Computed values

With MGGAC, we obtain for MgAg2SnS4 (I222) an electron effective mass of 0.39 m_e.
With PBEsol, we obtain for ZnIn4P4Se (R3m) an electron effective mass of 0.05 m_e.